Computed values

BaAu2SiSe4 (I222) was studied in r²SCAN+rVV10, where its first-order pressure coefficient of the electronic gap equals -165 meV/GPa, its theoretical derivative of the band gap with respect to ln V equals 5.46 eV, its theoretical volume deformation potential of the minimum direct band gap equals 5.75 eV and its bulk modulus of elasticity equals 33.0 GPa.

Within r²SCAN, Sr2BiAuO6 (C2/m, monoclinic) is found to have a first-order pressure coefficient of the electronic gap of 46.6 meV/GPa, a theoretical derivative of the band gap with respect to ln V of -4.55 eV, a theoretical volume deformation potential of the minimum direct band gap of -3.51 eV and a bulk modulus of elasticity of 97.7 GPa.

Within r²SCAN+rVV10, Tb7PtI12 (R-3, rhombohedral) (remark: 4f levels left out; 4f moments left out) is found to have a first-order pressure coefficient of the electronic gap of -74.6 meV/GPa, a theoretical derivative of the band gap with respect to ln V of 1.83 eV, a theoretical volume deformation potential of the minimum direct band gap of -0.38 eV, a d ln M/d ln V of 0.45 and a bulk modulus of elasticity of 24.5 GPa.

potassium nickel(IV) periodate (P312, trigonal) was studied in r²SCAN, where its first-order pressure coefficient of the electronic gap equals 16.6 meV/GPa, its theoretical derivative of the band gap with respect to ln V equals -0.83 eV, its theoretical volume deformation potential of the minimum direct band gap equals -0.86 eV and its bulk modulus of elasticity equals 50.2 GPa.